BDMAS (bis(dimethylamino)silane) at 200 °C; B3LYP-D3(BJ); TS energy on the oxide surface: 0.18 eV; energy change for the reaction on oxide: -0.69 eV